Simulation summary

compound & symmetry & system & theory & result \\
\hline
YSc$_5$In$_2$N$_8$ (yttrium scandium indium nitride) & #160 & +1.5% uniaxial strain along [11-20] & SevenNet-l3i5+D3(BJ) (machine-learned potential) & strain energy 2.400 meV atom⁻¹; uniaxial stress σ (positive in tension) 4.221 GPa \\
CsKHCl & P4mm & - & DFT-PBEsol & compression modulus 13 GPa \\
silver(I) nitrite & #44 & +2.4% uniaxial strain along [100], other dimensions held & r²SCAN+D4 & m$_e$* 1.73 m_e \\
TiGeSi$_2$O$_8$ & #71 & - & rSCAN & mean atomic volume 8.8 Å³/atom \\